gas-phase reaction Y(MeCp)3 + HF → Y(MeCp)2F + MeCpH by r2SCAN-D4//PBE0-D3(BJ) (remark: not checked against measurements) => reaction enthalpy at 298 K -56.0 kJ/mol
gas-phase reaction Si(OH)(OtBu)3 + H2O → Si(OH)2(OtBu)2 + tBuOH by ωB97M(2)//PBE0-D3(BJ) (remark: not checked against measurements) => reaction enthalpy at 298 K 6.2 kJ/mol
MoCl4 + SiH4 → MoH(SiH3)Cl4 (gas phase, oxidative addition) by CCSD(T)//ωB97X-D3(BJ) (remark: the same calculation in ωB97M-V missed its lab check on transition metals' reaction enthalpies; a species has a lower, rearranged form) => reaction enthalpy at 298 K 108.8 kJ/mol
gas-phase reaction WBr4 + NH3 → WBr3(NH2) + HBr by ωB97M(2)//PBE0-D3(BJ) (remark: not checked against measurements) => reaction enthalpy at 298 K 51.4 kJ/mol
gas-phase reaction Mg(iBu)2 → MgH(iBu) + Me2C=CH2 by ωB97M(2)//PBE0-D3(BJ) (remark: not checked against measurements) => reaction enthalpy at 298 K 88.0 kJ/mol
the gas-phase reaction WCp2H2 + HF → WCp2HF + H2 by ωB97M(2)//PBE0-D3(BJ) => reaction enthalpy at 298 K -7.1 kJ/mol
gas-phase reaction TaCl5 + H2O → TaCl4(OH) + HCl by ωB97M-V//PBE0-D3(BJ) (remark: not checked against measurements) => reaction enthalpy at 298 K -10.7 kJ/mol, Gibbs energy of reaction at 298 K and 1 bar -14 kJ/mol, Gibbs energy of reaction at 500 K and 1 bar -16 kJ/mol, Gibbs energy of reaction at 700 K and 1 bar -20 kJ/mol
the gas-phase reaction AlH2(SH) → AlH + H2S by ωB97M-V//PBE0-D3(BJ) (remark: not checked against measurements) => reaction enthalpy at 298 K 223.3 kJ/mol, Gibbs energy of reaction at 298 K and 1 bar 186 kJ/mol, Gibbs energy of reaction at 500 K and 1 bar 161 kJ/mol, Gibbs energy of reaction at 700 K and 1 bar 136 kJ/mol